Computed values

tetragonal YSc$_{2}$InN$_{4}$ (#123), +2% biaxial strain in the (001) plane / DFT (r2SCAN) / ΔE vs. the undeformed cell: 10.86 meV per atom / half-trace of the in-plane stress tensor (compression negative): 6.793 GPa
BaS2 (I4/mcm), +1.5% biaxial strain in the (001) plane / DFT (r2SCAN) / ΔE vs. the undeformed cell: 3.401 meV per atom / half-trace of the in-plane stress tensor (compression negative): 1.384 GPa
Ba2LaNbO6 (I4/m), +1.6% uniaxial strain along [100] / DFT (r2SCAN) / ΔE vs. the undeformed cell: 1.610 meV per atom / applied uniaxial stress (σ > 0 for tension): 1.989 GPa
tetragonal NaCuHgSnSe$_{4}$ (#82), +2.4% biaxial strain in the (110) plane, other dimensions held / DFT (PBEsol) / ΔE vs. the undeformed cell: 9.462 meV per atom / half-trace of the in-plane stress tensor (compression negative): 2.230 GPa
MgPt2In (I4/mmm), +3% biaxial strain in the (001) plane, other dimensions held / SevenNet-l3i5 (machine-learned potential) / ΔE vs. the undeformed cell: 25.49 meV per atom / half-trace of the in-plane stress tensor (compression negative): 7.386 GPa
rhombohedral GaS (#160), +3% biaxial strain in the (0001) plane, other dimensions held / rev-vdW-DF2 / ΔE vs. the undeformed cell: 14.38 meV per atom / half-trace of the in-plane stress tensor (compression negative): 3.621 GPa
monoclinic Sr$_{3}$Al$_{2}$As$_{4}$ (#15), +1.5% biaxial strain in the (100) plane / PET-OMat-S (machine-learned potential) / ΔE vs. the undeformed cell: 3.135 meV per atom / half-trace of the in-plane stress tensor (compression negative): 1.181 GPa
alpha-PbO2-type SnO$_{2}$, +2.4% biaxial strain in the (001) plane, other dimensions held / DFT (PBEsol) / ΔE vs. the undeformed cell: 16.54 meV per atom / half-trace of the in-plane stress tensor (compression negative): 8.720 GPa
B2PSb (R3m), +4.5% biaxial strain in the (11-20) plane / DFT (r2SCAN) / ΔE vs. the undeformed cell: 55.99 meV per atom / half-trace of the in-plane stress tensor (compression negative): 12.40 GPa
orthorhombic GaO (#71), +4.5% biaxial strain in the (001) plane / PET-OMat-S (machine-learned potential) / ΔE vs. the undeformed cell: 36.22 meV per atom / half-trace of the in-plane stress tensor (compression negative): 8.615 GPa
3R-YCuO$_{2}$, -1% biaxial strain in the (11-20) plane / r2SCAN+SOC / ΔE vs. the undeformed cell: 2.558 meV per atom / half-trace of the in-plane stress tensor (compression negative): -2.695 GPa
CuPN2 (I-42d), -3.6% uniaxial strain along [001] / DFT (PBEsol) / ΔE vs. the undeformed cell: 8.129 meV per atom / applied uniaxial stress (σ > 0 for tension): -7.313 GPa